Calculations on FeNi2F7 in #20 with r²SCAN+U yield a calculated band gap of 3.2 eV.
Calculations on Zr4TaWTc4C5 in P4mm with r2SCAN yield a shear modulus of 158.8 GPa and a Young's modulus of 398 GPa.
With r2SCAN, we obtain for ZrMgN2 in #59 a formation energy of -1.6 eV per atom.
Calculations on TiP3N6 in #29 with r²SCAN+rVV10 yield a formation energy of -0.8 eV per atom.
Calculations on NaSrSb in P63/mmc with HSE06 yield a calculated band gap of 0.7 eV.
Calculations on the (10-13) surface of FrHgSb in P63/mmc with r²SCAN+rVV10 yield a surface energy of 0.4 J/m².
With r2SCAN, we obtain for InCo2La2 in #65 a largest atomic moment of 1.61 μB, a magnetisation of 0.00 T, a size of the spin polarisation at Fermi level of 0.00 % and a lead of parallel spins over the best other order of -29 meV per magnetic atom.
Calculations on La2CuAlO6 in R32 with r²SCAN+U yield a volume of 11 Å³ per atom.
With r²SCAN+rVV10, we obtain for the (10-10) surface of HgAsO3 in #162 a surface energy of 0.8 J/m².
With r2SCAN, we obtain for the (001) surface of brookite (TiO2) a surface energy of 1.1 J/m². As measured, TiO2 (brookite, Pbca) has a mean surface energy of 1 J/m² (calorimetry).
Calculations on the (111) surface of WTaFeMnSr2Ba2O12 in #9 with r2SCAN yield a surface energy of 1.1 J/m².
With HSE06, we obtain for PdAg3YO4 in #62 a magnetic moment of 0.0 μB per atom.
With r2SCAN, we obtain for CuHf2Si3 in #11 a formation energy of -0.5 eV per atom.
With PBEsol, we obtain for the (011) surface of Ti3BO in #62 a surface energy of 2.7 J/m².
With r²SCAN+rVV10, we obtain for YMg2O6P in #19 a magnetic moment of 0.0 μB per atom.
With r2SCAN, we obtain for the (201) surface of BeB4O6(OH)2 in P21 a surface energy of 0.7 J/m².
With r2SCAN, we obtain for Co3ScBa in #12 (remark: the magnetic order is undecided) a magnetic moment of 0.8 μB per atom.
With r²SCAN+rVV10, we obtain for CoGaTaS5 in P-1 a formation energy of -0.7 eV per atom.
With r2SCAN, we obtain for Mo2ZnO7 in #5 a bulk modulus of 62 GPa.
With the learned potential PET-OMATPES, at its own relaxed structure and not DFT's, we obtain for NiB7 in #12 a volume in a learned potential, at its own relaxed structure of 7.89 Å³ per atom, a formation energy in a learned potential, at its own relaxed structures of 0.067 eV per atom and an energy above rivals in a learned potential, at its own relaxed structures of 129 meV per atom.
With r2SCAN, we obtain for Sn2AuNb in #144 a magnetic moment of 0.0 μB per atom.
With r2SCAN, we obtain for VSi in P21/m a magnetic moment of 0.0 μB per atom.
Calculations on VZrGe2 in #55 (NM calculation) with r2SCAN yield a density of 7.22 g/cm³, a cohesive energy of 5.15 eV/atom and a states at Fermi level of 0.563 per eV per atom.
With r2SCAN, we obtain for Nb12MoSn3 in Pmmm a bulk modulus of 177 GPa.